Computed values

TlAlPo2 in I4/mcm, (101) surface, 8.1 Å film by DFT-PBEsol => mean NN distance 2.831 Å, separation of the film's two opposite outermost atomic planes 6.498 Å, smallest interatomic separation 2.570 Å
TiPd9Al2 in P4/mmm, tetragonal, neutral point defect V_Pd (site 2 of 4), 48-atom cell, from the pure elements by DFT-r2SCAN => defect formation energy 1.37 eV
CuTiGe in I4/mmm, tetragonal by DFT-PBEsol => C33 289.0 GPa, C44 68.63 GPa, Poisson's ratio (Voigt–Reuss–Hill average) 0.268, polycrystalline longitudinal elastic wave velocity v_l 6.007 km/s, polycrystalline transverse sound velocity 3.382 km/s, Debye temperature (elastic) 462.9 K
(100) HfVO4 surface in C2/m, monoclinic, 6.0 Å film by vdW-DF-cx => theoretical energy band gap 0.41 eV
Ba4Cu3Zn in Pmm2 by AM05 => D(E) averaged from about 0.4 eV below to about 0.4 eV above E_F 0.692 states/eV per atom
(110) antifluorite Mg2Ge surface, 6.7 Å film by DFT-PBEsol => E_vac − E_F 4.12 eV
Ti6PtTe2 in P-62m, hexagonal by r²SCAN+SOC => D(E) averaged from about 0.2 eV below to about 0.2 eV above E_F 0.639 states/eV per atom
Ca5Ge3 in I4/mcm, neutral Ca vacancy (4-fold site), 32-atom cell by DFT-r2SCAN => average outward movement of the atoms coordinating the defect site 0.100 Å, maximum host-atom displacement Δr_max 0.219 Å
Mo4Al3 in I4/mmm, tetragonal, neutral point defect V_Mo (next to 5 Al and 9 Mo), 35-atom cell, Al-rich by DFT-HSE06 (remark: doubtful: it includes the strain energy of another functional's geometry) => defect formation energy 1.97 eV
MgCdZn2Te4 in R3m, (11-20) surface, 6.6 Å film by r²SCAN+D3(BJ)-ATM => EA 3.38 eV
(11-20) Pt2AgB surface in R3m, rhombohedral, 9.1 Å film by DFT-PBEsol => theoretical energy band gap 0.00 eV
Cr2GaC MAX phase, point defect Pb_Ga, 12.5% Pb by PBEsol+DMFT => largest paramagnetic-state d-shell local moment at long times 0.437 μ_B, largest instantaneous d-electron local moment 1.981 μ_B
ScAl3N4 in P-43m, cubic by PET-OMat-S (machine-learned potential) => Debye temperature (elastic) 741.5 K
In6GaSn2 in C2/m, (100) surface, 12.4 Å film by mBEEF (remark: doubtful: it includes the strain energy of another functional's geometry) => specific surface energy 0.39 J/m2
SrZrPdTe3 in P21/m, Fe substituting for Pd, 1 in 4 by DFT-HSE06 (remark: doubtful: the moment doesn't fit the electron count, so bands are partly filled on this k-mesh) => theoretical energy gap between occupied and unoccupied states 0.000 eV, total spin moment m_s of the cell 2.75 μ_B, maximum local spin moment 3.108 μ_B
(100) Ca4BiTe2I surface in I4/mmm, tetragonal, 12.7 Å film by DFT (LDA) => theoretical energy band gap 1.22 eV